{"formula": "interstitial H at the Σ3 (112)[1-10] symmetric tilt grain boundary in L12 Al3Sc", "case": "0.61 solute atoms per nm²", "xc": "r²SCAN", "remark": "not checked against measurements", "segregation energy from the same sort of site in bulk Al3Sc (negative if bound) (most stable site) [eV]": -0.74}